Computed values

Q: What does r²SCAN give for Al₃C₃Hf₄Ti₂ [C2/c, monoclinic]?
A: The computed band gap including spin-orbit coupling is 0.00 eV.

Task: estimate the HSE result for Br₅Cs₃I₂Tl₂ [I4/mmm, tetragonal].
Answer: computed band gap including spin-orbit coupling 0.00 eV

Q: What does r2SCAN+rVV10 give for rubidium hexabromoantimonate(IV) [Fm-3m, cubic]?
A: The computed band gap including spin-orbit coupling is 0.00 eV.

Q: What does r²SCAN give for Ru₃TaTi₂ [P4/mmm, tetragonal]?
A: The computed band gap including spin-orbit coupling is 0.00 eV.

Q: What does r2SCAN+rVV10 give for Ba₂NiSb₂ [Ibam, orthorhombic]?
A: The computed band gap including spin-orbit coupling is 0.00 eV.

Q: What does HSE give for AsAuBa [P-6m2, hexagonal]?
A: The computed band gap including spin-orbit coupling is 0.00 eV.

Q: What does r²SCAN give for BiInMg₆ [P4/mmm, tetragonal]?
A: The computed band gap including spin-orbit coupling is 0.00 eV.

Q: What does HSE give for InLa₂Ni₄P₃ [P-4m2, tetragonal]?
A: The computed band gap including spin-orbit coupling is 0.00 eV.

Q: What does r²SCAN give for MgO₁₂Rb₄U₃ [Im-3m, cubic]?
A: The computed band gap including spin-orbit coupling is 1.80 eV.

Task: estimate the r2SCAN+rVV10 result for Cl₈KPbPu₂ [Pmmm, orthorhombic].
Answer: computed band gap including spin-orbit coupling 0.00 eV

Q: What does r2SCAN+rVV10 give for AsP₃Te₃Y₈ [R-3m, rhombohedral]?
A: The computed band gap including spin-orbit coupling is 0.00 eV.

Q: What does r2SCAN+U give for Ac₃CuMn₂O₉ [P-3m1, trigonal]?
A: The computed band gap including spin-orbit coupling is 0.00 eV.

Task: estimate the r²SCAN result for Hf₈Ni₂₁ [P-1, triclinic].
Answer: computed band gap including spin-orbit coupling 0.00 eV

Task: estimate the r²SCAN result for Au₃Ge₄PdSr₂ [P-4m2, tetragonal].
Answer: computed band gap including spin-orbit coupling 0.00 eV

Q: What does HSE give for Ba3Ta2S7 [I4/mmm]?
A: The computed band gap including spin-orbit coupling is 0.00 eV.

Task: estimate the r²SCAN result for K₃NaO₉Os₂ [P6₃/mmc, hexagonal].
Answer: computed band gap including spin-orbit coupling 0.00 eV

Task: estimate the r²SCAN result for BaPdSiSn₂ [I4mm, tetragonal].
Answer: computed band gap including spin-orbit coupling 0.00 eV

Q: What does r²SCAN give for PtGaSi [P4/nmm]?
A: The computed band gap including spin-orbit coupling is 0.00 eV.

Task: estimate the r²SCAN result for CuO₅OsTl [C2/c, monoclinic].
Answer: computed band gap including spin-orbit coupling 0.00 eV

Task: estimate the r²SCAN result for Ca₂IrNi₃ [R-3m, rhombohedral].
Answer: computed band gap including spin-orbit coupling 0.00 eV

Q: What does r²SCAN give for AgPd₆Ta [P4/mmm, tetragonal]?
A: The computed band gap including spin-orbit coupling is 0.00 eV.

Q: What does r²SCAN give for Pt₁₂RhSb₃ [P4/mmm, tetragonal]?
A: The computed band gap including spin-orbit coupling is 0.00 eV.

In experiments on Bi2O6Pb (phase not stated), the optical gap is 1.92 eV (diffuse reflectance).
Task: estimate the HSE result for Bi₂O₆Pb [P4₂/mnm, tetragonal].
Answer: computed band gap including spin-orbit coupling 0.00 eV

Q: What does r²SCAN give for B₄CaW [Pbam, orthorhombic]?
A: The computed band gap including spin-orbit coupling is 0.00 eV.

Task: estimate the HSE result for nevskite (bismuth monoselenide).
Answer: computed band gap including spin-orbit coupling 0.00 eV

Task: estimate the r²SCAN result for IrSn₈Sr₄ [Pmm2, orthorhombic].
Answer: computed band gap including spin-orbit coupling 0.00 eV

Task: estimate the HSE result for Sr2GaBiP [P21/m].
Answer: computed band gap including spin-orbit coupling 0.00 eV

Q: What does r²SCAN give for Sn₄Ti₃Y₂ [Pnma, orthorhombic]?
A: The computed band gap including spin-orbit coupling is 0.00 eV.

Q: What does r²SCAN give for AsAu₄Ba₂Ge₃ [P-4m2, tetragonal]?
A: The computed band gap including spin-orbit coupling is 0.00 eV.

Q: What does HSE give for Sc₄SnTe₄ [C2/m, monoclinic]?
A: The computed band gap including spin-orbit coupling is 0.00 eV.

Q: What does r²SCAN give for Ga₄Sn₄Sr [P4₂/nmc, tetragonal]?
A: The computed band gap including spin-orbit coupling is 0.00 eV.

Q: What does r²SCAN give for YTa2Ga2 [I4/mmm]?
A: The computed band gap including spin-orbit coupling is 0.00 eV.